Simulation summary

- In3Ga5Sb8 (Pm): PBE lattice parameter a 7.834 Å, b lattice parameter 4.504 Å, c-axis lattice parameter 14.94 Å
- Ru3Pt (P-6m2), under -1% of biaxial strain in the (0001) plane: PBEsol lattice parameter a 2.680 Å, c-axis lattice parameter 17.46 Å
- Zn3Al2S6 (R3): r2SCAN lattice parameter a 6.552 Å, c-axis lattice parameter 18.34 Å
- Mg2Hg3STe4 (Cm): PBE lattice parameter a 15.07 Å, b lattice parameter 4.563 Å, c-axis lattice parameter 11.16 Å
- B3C6PN2 (P1), O substituting for N (site 2 of 2), 1 in 8: PBEsol lattice parameter a 3.743 Å, b lattice parameter 4.591 Å, c-axis lattice parameter 5.379 Å, average distance from the dopant site to its 4 nearest neighbors 1.744 Å, ΔV/V (per-atom volumes) 0.983 %
- Cd3SSeTe (P1), Sb(Te) defect (site 1 of 2), 1 in 4: PBE lattice parameter a 4.384 Å, b lattice parameter 7.598 Å, c-axis lattice parameter 11.83 Å, average distance from the dopant site to its 4 nearest neighbors 2.791 Å, ΔV/V (per-atom volumes) -0.403 %
- FeNiB2 (Amm2), Cu(Fe) defect, 1 in 6: PBE lattice parameter a 2.991 Å, b lattice parameter 2.935 Å, c-axis lattice parameter 7.358 Å, average distance from the dopant site to its 7 nearest neighbors 2.223 Å, ΔV/V (per-atom volumes) 0.903 %
- ordered W0.25Mo0.75S2 (Pmm2), Se(S) defect (site 4 of 4), 1 in 16: r²SCAN+D3(BJ) lattice parameter a 3.177 Å, b lattice parameter 12.40 Å, c-axis lattice parameter 5.503 Å, average distance from the dopant site to its 3 nearest neighbors 2.519 Å, ΔV/V (per-atom volumes) 0.955 %